First-principles data

- rhombohedral NaSmSe$_2$ (No. 166), substitutional Zr impurity at the Sm site: hybrid DFT (HSE06) (remark: further charges may be stable; 4f levels left out) (1+/0) charge transition level above the VBM 2.16 eV, (1+/0) charge transition level below the CBM 0.38 eV
- trigonal SrMgAu$_2$Ga$_2$(10-11) surface (No. 164), terminated by half a layer of Mg over Au: DFT (r2SCAN) surface formation energy 0.9 J/m2
- ZnS (P63mc), neutral S vacancy, site 2b at 1/3 2/3 0.11, S-rich: DFT (r2SCAN) formation energy of the unrelaxed defect 4.60 eV, total moment difference (final − initial) 0.0 μ_B
- pilsenite (Bi$_4$Te$_3$) (No. 166), (10-14) face, terminated by half a layer of Te over Bi: r2SCAN+rVV10 mean in-plane tensile surface stress 0.3 N/m
- Heusler Cu2TiIn (Fm-3m), (100) surface, ending in TiIn over 2 Cu: DFT (r2SCAN) workfunction 4.2 eV
- tetragonal Sr$_2$Cr$_3$As$_2$O$_2$ (No. 139), dilute Si dopant: DFT (r2SCAN) (remark: it replaces As) solution enthalpy at the solid solubility limit 2.59 eV, volume change -2.1 Å³ per solute atom
- Y$_{0.375}$Ca$_{0.625}$TiO$_3$ (No. 62), chemically disordered alloy: r2SCAN+U average volume per atom 11 Å3/atom
- tetragonal Ba$_3$Sc$_2$O$_6$(001) surface (No. 139), terminated by O over Ba: DFT (r2SCAN) Δz of surface O (positive away from the slab center) -0.04 Å
- CdBeO2 (I-42d), (102) surface, ending in O over Cd2Be2O2: DFT (r2SCAN) Δz of surface O (positive away from the slab center) -0.09 Å
- monoclinic Cu$_2$(PO$_4$)F(10-1) surface (No. 15), terminated by O over O and Cu, from the bulk band edges: DFT (r2SCAN) valence band maximum below the vacuum level 7.0 eV
- Cd$_{0.75}$Pd$_{0.25}$Se (No. 186), chemically disordered alloy: r2SCAN+rVV10 (remark: The cell didn't keep the structure that is given, since its atoms moved up to 1.1 Å from their sites and it was strained by 6%, so its values are those of a distorted form) alloy mixing energy E$_{mix}$ 78.0 meV atom⁻¹, regular solution parameter Ω 0.832 eV per shared site, total spin moment per atom 0.00 Bohr magnetons per atom, mass density 6.11 g cm⁻³, excess volume relative to Vegard's law -2.4 %
- chalcopyrite InAlAs$_2$, antisite As on the In sublattice: hybrid DFT (HSE06) (2+/1+) charge transition level above the VBM 0.43 eV, (2+/1+) charge transition level below the CBM 1.21 eV, (1+/0) charge transition level above the VBM 0.83 eV, (1+/0) charge transition level below the CBM 0.81 eV